{"compound": "MgTaRh2", "space_group": "Fm-3m", "method": "PET-OMat-S (machine-learned potential)", "formation energy [eV/atom]": -0.57}
{"compound": "LaMnIn5", "space_group": "P4/mmm", "method": "PET-OMat-S (machine-learned potential)", "formation energy [eV/atom]": -0.25}
{"compound": "ZrTaTi₂Si₄", "space_group": "Pmmm", "method": "DFT-PBEsol", "formation energy [eV/atom]": -0.53}
{"compound": "InCoSb", "space_group": "F-43m", "method": "DFT-PBEsol", "formation energy [eV/atom]": -0.04}
{"compound": "Ru₇Sn₃", "space_group": "C2/m", "method": "DFT-PBEsol", "formation energy [eV/atom]": 0.17}
{"compound": "Cu₄S₃", "space_group": "I4₁/amd", "method": "DFT-r2SCAN", "formation energy [eV/atom]": -0.14}
{"compound": "ZrSPo", "space_group": "Pnma", "method": "rev-vdW-DF2", "remark": "doubtful: it includes the strain energy of another functional's geometry", "formation energy [eV/atom]": -1.15}
{"compound": "Ni₂CuSn", "space_group": "F4̄3m", "method": "LAK", "remark": "doubtful: it includes the strain energy of another functional's geometry", "formation energy [eV/atom]": 0.09}
{"compound": "Ag₄Hg₂Sn₂SOTe₆", "space_group": "Cm", "method": "DFT-r2SCAN", "formation energy [eV/atom]": -0.23}
{"compound": "La₂AuZnSi₂", "space_group": "P6̄m2", "method": "DFT-PBEsol", "formation energy [eV/atom]": -0.76}
{"compound": "Ag₉Pt", "space_group": "Pmmm", "method": "DFT (LDA)", "remark": "doubtful: it includes the strain energy of another functional's geometry", "formation energy [eV/atom]": 0.04}
{"compound": "TaPd7", "space_group": "Fm-3m", "method": "DFT-PBEsol", "formation energy [eV/atom]": -0.27}
{"compound": "MgLaAu₂Zn₂", "space_group": "C2/m", "method": "mBEEF", "formation energy [eV/atom]": -0.69}
{"compound": "Ba₂Ir₃O₈", "space_group": "C2/m", "method": "DFT-PBEsol", "formation energy [eV/atom]": -1.50}
{"compound": "VSnGe", "space_group": "P3₁12", "method": "MS1", "remark": "doubtful: it includes the strain energy of another functional's geometry", "formation energy [eV/atom]": -0.05}
{"compound": "AuSn4P2", "space_group": "C2/m", "method": "r2SCAN+SOC", "remark": "doubtful: it includes the strain energy of another functional's geometry", "formation energy [eV/atom]": -0.01}